DFT results

[SOGGA] ScGeTe₄ in Cmc2₁, orthorhombic, two-dimensional structure, 1 layer: DOS near E_F (about ±0.2 eV) = 0.416 states/eV per atom
[PBEsol] Al₂NP in Pmc2₁, orthorhombic, (110)-oriented surface, 12.0 Å film: E_vac − E_CBM = 3.82 eV
[HSE06+D3(BJ)] ZrPtSe₂Te₂ in P3m1, trigonal, chlorine substitutional on selenium (next to 3 Zr), 1 in 8: DOS near E_F (about ±0.4 eV) = 0.209 states/eV per atom
[HISS] Ni6In2C in Fm-3m, (111) surface, 17.3 Å film (remark: doubtful: it includes the strain energy of another functional's geometry): surface energy per unit area = 1.62 J/m2
[PBEsol] TaV₂Si₆ in C222, orthorhombic, neutral vanadium vacancy defect, 36-atom cell: DOS near E_F (about ±0.4 eV) = 0.385 states/eV per atom
[rVV10] ordered W₀.₅Mo₀.₅Te₂ in Cmm2, orthorhombic, two-dimensional structure, 3 layers: calculated band-gap energy = 0.93 eV
[SOGGA] W₃P in C2, monoclinic: DOS near E_F (about ±0.4 eV) = 0.584 states/eV per atom
[PBEsol] Cd₂Zn₃SSe₄ in R3m, rhombohedral, magnesium substitutional on cadmium (next to 3 S and 1 Se), 1 in 8: substitutional energy = -1.48 eV
[HSE06] Mg₃Hf₂TiN₆ in C2/m, monoclinic, (100)-oriented surface, 6.6 Å film: calculated minimum direct energy gap = 1.887 eV
[HISS] La₂Au in Pnma, orthorhombic: DOS near E_F (about ±0.4 eV) = 0.716 states/eV per atom
[r2SCAN+SOC] A15 V3Ge in Pm-3n, Rh substituting for V, 1 in 24: DOS near E_F (about ±0.4 eV) = 1.022 states/eV per atom
[r2SCANh] tetragonal SrHfO3 in I4/mcm: calculated largest spacing between adjacent energy levels near the Fermi level = 5.494 eV, calculated highest occupied to lowest unoccupied eigenvalue gap = 5.494 eV [experiment: SrHfO3 (cubic perovskite, Pm-3m): band gap = 6.1 eV]